Relaxed structures from a DFT study of Fe on W's site at the 1/2⟨111⟩ edge dislocation in W (Im-3m)

They can include metastable forms and reference structures, such as a clean host or a free molecule. Learned potentials proposed many of the starting structures, and made any amorphous part.

The defect in the dipole's cell (FeW608, net moment 2.5 μB), relaxed in PBEsol with the first 428 atoms held:
609
Lattice="39.8148 0 0 0.4843 31.2347 -2.5757 0 0 7.7272" pbc="T T T"
W 0.711 15.689 -1.291
W 3.355 15.82 -1.294
W 6.01 15.929 -1.294
W 14.012 15.882 -1.284
W 8.679 15.984 -1.291
W 11.351 15.967 -1.287
W 27.293 19.743 -1.307
W 29.903 19.706 -1.28
W 32.508 19.807 -1.268
W 24.691 19.888 -1.308
W 22.074 20.048 -1.298
W 35.114 19.969 -1.275
W 37.748 20.111 -1.284
W 0.592 20.234 -1.29
W 19.429 20.182 -1.291
W 3.272 20.339 -1.292
W 16.762 20.297 -1.286
W 5.967 20.417 -1.292
W 11.377 20.444 -1.288
W 14.076 20.389 -1.286
W 8.672 20.455 -1.29
W 28.317 24.322 -1.302
W 25.301 24.433 -1.316
W 34.634 24.493 -1.264
W 22.467 24.559 -1.307
W 37.432 24.606 -1.277
W 0.388 24.712 -1.285
W 19.688 24.675 -1.297
W 3.152 24.807 -1.289
W 16.925 24.777 -1.291
W 5.909 24.88 -1.291
W 8.663 24.918 -1.29
W 11.415 24.911 -1.289
W 14.168 24.861 -1.289
W 28.538 28.661 -1.29
W 31.413 28.692 -1.287
W 25.661 28.755 -1.287
W 34.294 28.822 -1.287
W 22.781 28.905 -1.29
W 19.92 29.047 -1.291
W 37.164 28.962 -1.287
W 40.011 29.091 -1.287
W 3.028 29.21 -1.289
W 17.08 29.177 -1.29
W 5.849 29.31 -1.29
W 14.257 29.289 -1.29
W 8.653 29.368 -1.291
W 11.45 29.361 -1.29
W 31.744 24.36 -1.244
W 5.374 9.097 -0.057
W 7.901 9.272 -0.063
W 26.541 22.045 -0.076
W 0.574 0.068 -0.001
W 17.627 0.074 -0.002
W 3.426 0.197 -0.001
W 14.772 0.211 -0.003
W 6.273 0.311 -0.003
W 11.928 0.324 0
W 9.102 0.365 -0.002
W 34.573 4.195 0
W 37.372 4.295 -0.003
W 0.37 4.408 -0.006
W 3.21 4.536 -0.01
W 6.105 4.687 -0.01
W 12.079 4.715 -0.001
W 9.093 4.819 0
W 37.193 8.722 -0.002
W 39.901 8.827 -0.008
W 2.76 8.949 -0.023
W 10.375 9.293 0.041
W 37.052 13.234 0.002
W 39.701 13.363 0
W 2.523 13.502 -0.004
W 5.157 13.643 -0.005
W 7.801 13.742 -0.004
W 13.098 13.666 0.002
W 10.452 13.753 0
W 31.679 17.526 0.002
W 34.318 17.644 0.003
W 36.952 17.787 0.001
W 18.472 17.949 0.001
W 39.592 17.923 -0.003
W 2.43 18.047 -0.005
W 5.097 18.148 -0.005
W 15.82 18.071 0.002
W 7.779 18.21 -0.003
W 10.468 18.217 0
W 13.151 18.166 0.002
W 29.042 21.943 -0.008
W 23.981 22.227 -0.038
W 34.084 22.199 0.041
W 36.724 22.337 0.015
W 21.334 22.366 -0.014
W 18.644 22.481 -0.005
W 39.41 22.452 0.003
W 2.308 22.552 -0.002
W 5.031 22.632 -0.004
W 15.933 22.578 -0.001
W 7.758 22.681 -0.003
W 10.486 22.687 -0.001
W 13.212 22.651 0
W 27.516 26.477 0.012
W 30.499 26.459 -0.01
W 24.566 26.638 -0.007
W 33.462 26.607 0.008
W 21.699 26.785 -0.009
W 36.336 26.751 0.008
W 18.875 26.91 -0.005
W 39.164 26.873 0.003
W 2.158 26.983 0
W 16.072 27.02 -0.002
W 4.952 27.076 -0.002
W 7.733 27.134 -0.003
W 10.508 27.145 -0.002
W 13.285 27.104 -0.001
W 33.269 30.965 0
W 36.119 31.087 -0.002
W 38.972 31.217 -0.001
W 12.895 9.13 0.063
W 31.534 22.019 0.076
W 7.845 6.914 1.249
W 33.685 1.962 1.288
W 36.509 2.071 1.286
W 39.346 2.193 1.285
W 2.385 2.325 1.284
W 13.895 2.44 1.286
W 5.261 2.468 1.286
W 8.141 2.579 1.282
W 11.014 2.568 1.288
W 36.365 6.465 1.286
W 39.13 6.564 1.281
W 2.091 6.674 1.271
W 4.908 6.789 1.259
W 11.331 6.902 1.325
W 36.219 10.936 1.29
W 38.894 11.047 1.287
W 1.731 11.175 1.279
W 4.355 11.326 1.27
W 6.958 11.479 1.267
W 9.565 11.543 1.288
W 12.173 11.461 1.306
W 33.473 15.345 1.292
W 36.124 15.464 1.291
W 38.766 15.598 1.287
W 1.592 15.734 1.284
W 14.896 15.844 1.292
W 4.239 15.86 1.281
W 12.24 15.945 1.29
W 6.899 15.955 1.283
W 9.57 15.986 1.287
W 28.16 19.714 1.275
W 30.771 19.728 1.302
W 25.556 19.831 1.266
W 33.374 19.86 1.307
W 22.949 19.998 1.275
W 35.988 20.02 1.298
W 20.313 20.139 1.283
W 38.631 20.154 1.289
W 1.483 20.271 1.284
W 17.653 20.261 1.288
W 4.169 20.369 1.283
W 6.868 20.435 1.285
W 12.278 20.431 1.289
W 14.973 20.361 1.29
W 9.574 20.457 1.287
W 29.625 24.324 1.299
W 26.275 24.381 1.25
W 32.724 24.407 1.321
W 23.402 24.52 1.266
W 35.573 24.531 1.308
W 20.612 24.637 1.277
W 38.357 24.643 1.295
W 1.309 24.746 1.289
W 17.845 24.745 1.283
W 4.072 24.835 1.286
W 15.086 24.836 1.286
W 6.828 24.898 1.285
W 9.58 24.921 1.286
W 12.332 24.899 1.287
W 26.622 28.713 1.289
W 29.496 28.659 1.29
W 32.372 28.73 1.287
W 23.739 28.855 1.287
W 35.253 28.87 1.289
W 20.871 29.001 1.285
W 38.115 29.006 1.289
W 1.141 29.131 1.288
W 18.025 29.135 1.285
W 3.97 29.246 1.286
W 6.786 29.336 1.285
W 12.383 29.343 1.285
W 15.196 29.255 1.286
W 9.586 29.374 1.285
W 3.644 8.994 2.544
W 6.228 9.16 2.504
W 8.746 9.3 2.54
W 27.375 21.99 2.507
W 24.843 22.174 2.525
W 1.525 0.112 2.575
W 4.377 0.238 2.574
W 15.724 0.166 2.573
W 7.218 0.338 2.571
W 12.874 0.291 2.574
W 10.042 0.362 2.574
W 35.505 4.226 2.575
W 38.308 4.331 2.572
W 1.313 4.449 2.568
W 4.167 4.583 2.566
W 7.089 4.737 2.574
W 13.058 4.661 2.581
W 10.076 4.81 2.566
W 38.098 8.755 2.572
W 0.982 8.865 2.564
W 11.222 9.255 2.642
W 35.28 13.158 2.579
W 37.936 13.276 2.577
W 0.766 13.408 2.574
W 3.401 13.55 2.571
W 13.976 13.623 2.578
W 6.037 13.683 2.571
W 11.336 13.732 2.577
W 8.685 13.758 2.573
W 32.56 17.559 2.578
W 35.196 17.692 2.578
W 37.831 17.834 2.575
W 0.66 17.966 2.572
W 16.705 18.033 2.577
W 3.317 18.084 2.57
W 14.043 18.138 2.578
W 5.99 18.174 2.571
W 8.675 18.219 2.573
W 11.364 18.205 2.576
W 29.852 21.943 2.608
W 32.369 22.081 2.645
W 34.953 22.248 2.605
W 22.222 22.323 2.556
W 19.544 22.444 2.569
W 37.614 22.377 2.585
W 0.498 22.487 2.577
W 16.838 22.548 2.574
W 3.215 22.581 2.572
W 14.12 22.63 2.576
W 5.939 22.653 2.572
W 8.667 22.688 2.573
W 11.395 22.68 2.575
W 28.518 26.434 2.583
W 31.505 26.505 2.575
W 25.536 26.583 2.568
W 22.649 26.739 2.566
W 34.427 26.659 2.583
W 37.282 26.793 2.581
W 19.814 26.871 2.57
W 40.102 26.911 2.577
W 3.09 27.016 2.574
W 17.005 26.986 2.572
W 5.88 27.1 2.573
W 8.658 27.144 2.573
W 11.433 27.137 2.574
W 14.212 27.08 2.574
W 31.377 30.904 2.578
W 34.218 31.004 2.575
W 37.07 31.13 2.574
W 3.022 6.712 3.841
W 5.87 6.835 3.829
W 5.223 11.382 3.842
W 7.826 11.514 3.846
W 26.424 19.783 3.842
W 23.821 19.945 3.847
W 27.263 24.342 3.824
W 24.346 24.479 3.839
W 21.538 24.598 3.849
W 34.625 1.996 3.863
W 37.454 2.111 3.861
W 0.48 2.236 3.86
W 3.342 2.372 3.86
W 14.856 2.39 3.862
W 6.223 2.512 3.862
W 11.973 2.532 3.86
W 9.099 2.584 3.859
W 37.286 6.497 3.86
W 0.238 6.599 3.854
W 8.96 6.919 3.85
W 12.319 6.864 3.899
W 37.113 10.971 3.865
W 39.78 11.088 3.86
W 2.609 11.222 3.852
W 13.041 11.413 3.883
W 10.437 11.53 3.874
W 34.358 15.382 3.868
W 37.005 15.508 3.865
W 39.646 15.643 3.862
W 2.473 15.778 3.858
W 15.778 15.802 3.867
W 5.124 15.897 3.857
W 13.127 15.916 3.867
W 7.788 15.974 3.86
W 10.46 15.981 3.864
W 29.031 19.7 3.86
W 31.639 19.763 3.882
W 34.242 19.916 3.879
W 21.195 20.095 3.856
W 36.866 20.067 3.87
W 18.542 20.222 3.863
W 39.518 20.195 3.863
W 2.377 20.306 3.859
W 15.868 20.331 3.865
W 5.068 20.395 3.859
W 7.77 20.447 3.861
W 13.178 20.412 3.865
W 10.476 20.453 3.863
W 30.748 24.329 3.899
W 33.686 24.453 3.89
W 36.505 24.568 3.879
W 18.767 24.71 3.857
W 39.28 24.678 3.868
W 2.231 24.778 3.863
W 16.005 24.808 3.861
W 4.99 24.859 3.861
W 7.746 24.911 3.861
W 10.498 24.919 3.862
W 13.25 24.882 3.862
W 27.58 28.676 3.862
W 30.454 28.664 3.868
W 24.7 28.804 3.863
W 33.333 28.774 3.864
W 36.209 28.917 3.865
W 21.824 28.954 3.861
W 39.063 29.049 3.864
W 18.971 29.092 3.86
W 2.086 29.171 3.863
W 16.137 29.217 3.861
W 4.91 29.28 3.861
W 13.319 29.319 3.861
W 7.72 29.356 3.861
W 10.518 29.371 3.861
W 16.676 0.12 5.149
W 5.325 0.277 5.149
W 13.822 0.253 5.149
W 8.161 0.356 5.148
W 36.438 4.259 5.149
W 39.246 4.369 5.146
W 2.259 4.491 5.142
W 5.133 4.634 5.141
W 11.078 4.768 5.137
W 39.001 8.79 5.146
W 1.873 8.905 5.135
W 4.513 9.043 5.108
W 7.064 9.223 5.073
W 1.645 13.455 5.149
W 4.278 13.598 5.146
W 6.918 13.717 5.147
W 38.711 17.879 5.149
W 1.544 18.008 5.147
W 4.206 18.118 5.146
W 6.884 18.195 5.147
W 28.222 21.951 5.107
W 25.703 22.115 5.086
W 23.107 22.277 5.124
W 20.442 22.406 5.141
W 17.742 22.515 5.148
W 4.122 22.608 5.147
W 6.848 22.669 5.148
W 29.501 26.424 5.149
W 23.604 26.691 5.143
W 20.755 26.829 5.144
W 17.939 26.949 5.147
W 6.806 27.119 5.148
W 9.583 27.148 5.149
W 15.141 27.052 5.149
W 39.438 0.025 5.15
W 2.475 0.155 5.151
W 10.984 0.347 5.151
W 14.028 4.606 5.156
W 8.095 4.783 5.159
W 36.287 8.69 5.151
W 12.057 9.2 5.225
W 9.556 9.3 5.156
W 36.167 13.195 5.154
W 38.819 13.319 5.152
W 12.218 13.703 5.154
W 9.568 13.762 5.15
W 33.439 17.599 5.154
W 36.074 17.739 5.153
W 17.589 17.992 5.153
W 14.932 18.106 5.154
W 9.572 18.221 5.15
W 12.259 18.189 5.153
W 30.696 21.97 5.212
W 33.223 22.145 5.207
W 35.836 22.293 5.172
W 38.511 22.415 5.157
W 1.403 22.52 5.151
W 15.027 22.606 5.151
W 9.577 22.69 5.15
W 12.304 22.668 5.151
W 26.515 26.529 5.15
W 32.489 26.555 5.159
W 35.384 26.706 5.16
W 38.225 26.834 5.155
W 1.223 26.947 5.152
W 4.022 27.047 5.15
W 12.358 27.123 5.15
W 32.322 30.931 5.152
W 35.168 31.045 5.15
W 38.021 31.173 5.15
W 35.567 2.032 6.438
W 38.399 2.151 6.436
W 1.431 2.28 6.436
W 4.301 2.42 6.437
W 12.933 2.49 6.436
W 7.182 2.55 6.436
W 10.057 2.582 6.439
W 35.444 6.435 6.438
W 38.208 6.53 6.435
W 1.163 6.636 6.426
W 3.961 6.749 6.413
W 6.849 6.882 6.393
W 35.324 10.903 6.442
W 38.005 11.008 6.439
W 0.849 11.131 6.433
W 3.483 11.273 6.424
W 6.089 11.435 6.417
W 8.694 11.537 6.429
W 35.241 15.422 6.443
W 37.886 15.553 6.44
W 13.293 6.811 6.466
W 10.273 6.922 6.451
W 11.304 11.501 6.455
W 19.299 15.62 -1.288
W 16.66 15.758 -1.285
W 26.235 4.125 0
W 29.008 4.099 0.001
W 31.786 4.124 0.001
W 23.456 4.198 0
W 20.664 4.301 0.004
W 17.843 4.417 0.005
W 14.992 4.554 0.006
W 23.577 8.638 0.013
W 26.277 8.575 0.018
W 29.012 8.552 -0.001
W 31.744 8.573 0.002
W 34.471 8.634 0.002
W 20.866 8.728 -0.001
W 18.161 8.838 0.008
W 15.492 8.967 0.026
W 26.335 13.05 -0.004
W 29.02 13.018 0
W 31.71 13.046 0.002
W 23.665 13.13 -0.005
W 34.389 13.123 0.003
W 21.012 13.246 -0.001
W 18.366 13.382 -0.002
W 15.732 13.527 0.002
W 26.379 17.538 -0.004
W 29.027 17.479 -0.001
W 23.743 17.665 -0.005
W 21.111 17.812 -0.002
W 27.61 30.898 -0.001
W 30.434 30.887 0.001
W 24.773 30.993 0.001
W 21.921 31.125 0
W 25.275 1.93 1.289
W 28.076 1.874 1.288
W 30.874 1.888 1.288
W 22.459 2.03 1.289
W 19.626 2.155 1.288
W 16.772 2.291 1.288
W 28.09 6.329 1.29
W 30.845 6.334 1.289
W 25.338 6.38 1.294
W 33.604 6.383 1.289
W 19.836 6.536 1.293
W 22.609 6.454 1.298
W 17.062 6.646 1.3
W 14.251 6.765 1.31
W 25.411 10.813 1.291
W 28.111 10.784 1.288
W 30.82 10.793 1.289
W 33.526 10.847 1.291
W 22.74 10.894 1.292
W 20.059 11.019 1.287
W 17.405 11.148 1.293
W 14.777 11.299 1.302
W 25.468 15.322 1.283
W 28.134 15.259 1.285
W 30.807 15.267 1.289
W 22.819 15.439 1.283
W 20.179 15.573 1.286
W 17.54 15.712 1.29
W 18.581 0.029 2.575
W 27.16 4.111 2.576
W 29.934 4.101 2.576
W 32.713 4.144 2.576
W 24.384 4.173 2.576
W 21.595 4.263 2.577
W 18.785 4.375 2.58
W 15.948 4.505 2.583
Fe 24.476 8.616 2.573
W 27.178 8.562 2.575
W 29.923 8.555 2.577
W 32.652 8.59 2.577
W 21.781 8.694 2.575
W 35.379 8.661 2.577
W 19.058 8.799 2.579
W 16.379 8.921 2.594
W 13.755 9.07 2.624
W 27.228 13.032 2.573
W 29.917 13.021 2.576
W 24.553 13.095 2.571
W 32.604 13.067 2.578
W 21.893 13.206 2.571
W 19.246 13.337 2.574
W 16.61 13.477 2.577
W 27.26 17.509 2.572
W 29.911 17.483 2.576
W 24.62 17.619 2.571
W 21.989 17.763 2.573
W 19.353 17.904 2.576
W 28.552 30.883 2.576
W 25.72 30.955 2.576
W 22.872 31.079 2.577
W 20.017 31.218 2.575
W 26.211 1.904 3.864
W 29.008 1.872 3.865
W 31.808 1.907 3.864
W 23.4 1.995 3.864
W 20.572 2.112 3.865
W 17.726 2.244 3.864
W 29.01 6.324 3.863
W 31.765 6.346 3.865
W 23.519 6.425 3.858
W 26.248 6.362 3.855
W 34.522 6.407 3.864
W 20.759 6.504 3.865
W 17.99 6.608 3.873
W 15.194 6.724 3.884
W 26.302 10.792 3.851
W 29.016 10.783 3.862
W 31.724 10.807 3.865
W 23.629 10.864 3.852
W 34.424 10.873 3.867
W 20.951 10.978 3.859
W 18.288 11.102 3.866
W 15.65 11.245 3.875
W 26.355 15.294 3.859
W 29.024 15.253 3.863
W 31.696 15.286 3.866
W 23.701 15.395 3.858
W 21.058 15.528 3.861
W 18.42 15.666 3.864
W 28.082 4.104 5.15
W 25.376 8.592 5.134
W 22.678 8.665 5.131
W 28.121 13.019 5.147
W 25.443 13.07 5.147
W 22.777 13.169 5.147
W 20.128 13.291 5.148
W 28.143 17.488 5.149
W 25.498 17.575 5.147
W 22.866 17.715 5.148
W 26.666 30.921 5.15
W 25.31 4.145 5.152
W 30.859 4.11 5.153
W 22.526 4.229 5.152
W 33.642 4.167 5.152
W 19.725 4.337 5.154
W 16.899 4.46 5.158
W 28.098 8.555 5.153
W 30.832 8.562 5.152
W 33.563 8.61 5.154
W 19.959 8.762 5.155
W 17.266 8.878 5.163
W 14.618 9.016 5.188
W 30.814 13.03 5.153
W 33.498 13.093 5.154
W 17.488 13.429 5.151
W 14.855 13.576 5.154
W 30.795 17.499 5.153
W 20.233 17.858 5.151
W 29.492 30.879 5.152
W 23.823 31.036 5.152
W 20.969 31.171 5.151
W 27.143 1.886 6.441
W 29.941 1.876 6.44
W 32.745 1.933 6.44
W 24.338 1.959 6.44
W 21.517 2.071 6.439
W 18.677 2.199 6.441
W 15.815 2.34 6.439
W 27.176 6.336 6.439
W 29.928 6.326 6.44
W 24.429 6.39 6.44
W 32.683 6.363 6.441
W 21.677 6.471 6.442
W 18.912 6.571 6.446
W 24.519 10.846 6.435
W 27.213 10.794 6.437
W 29.919 10.786 6.44
W 32.625 10.824 6.442
W 21.839 10.943 6.435
W 19.172 11.06 6.439
W 16.526 11.194 6.447
W 27.244 15.272 6.436
W 29.915 15.256 6.44
W 32.585 15.313 6.443
W 24.584 15.359 6.434
W 21.938 15.482 6.435
W 16.131 6.686 6.456
W 13.908 11.356 6.457
